DFT results

Compound & Symmetry & Case & Theory & Remark & Calculated band gap [eV] \\
\hline
CaHfSb2 & R-3m & - & DFT-PBEsol & - & 0.00 \\
(001) FeCo2Al8 surface & Immm & film thickness 5.3 Å & PBEsol+DMFT & not the ground state & 0.00 \\
Os4Ga & I4/m & - & optPBE-vdW & - & 0.00 \\
Mg4Cu5Zn & P4/mmm & (110) surface, 6.5 Å film & HSEsol & - & 0.00 \\